First-principles data

When In3PAs2 (P3m1) ((0001) biaxial strain, ε = -1.5%) is calculated with SevenNet-l3i5 (machine-learned potential), the energy difference ΔE with respect to the unstrained lattice is 4.069 meV/atom and the average in-plane normal stress (+ tensile, − compressive) is -1.553 GPa.